First-principles data

| crystal | case | functional | remark | Gd-site ECoN | max. Gd displacement from ideal site [Å] | max. O displacement from ideal site [Å] | avg. bond distance for H [Å] | shortest H–ligand distance [Å] | H-site ECoN |
|---|---|---|---|---|---|---|---|---|---|
| TiO2:Gd,H (rutile, 1 Gd_Ti + 1 H_i in 16 f.u.) | energetically preferred among sampled configurations, mechanically free, P1 structure | r2SCAN+rVV10 | not checked against measurements; the rutile cell can't hold a distortion that may lower it | 6 | 0.27 | 0.42 | 0.982 | 0.982 | 1 |